Calculated properties

When hexagonal Ru6GaGe (P-6m2) is calculated with HISS (remark: doubtful: the cell and its end members may not have kept one structure), the alloy formation enthalpy from the P63/mmc parent compounds Ru3Ge and Ru3Ga is -0.053 meV atom⁻¹.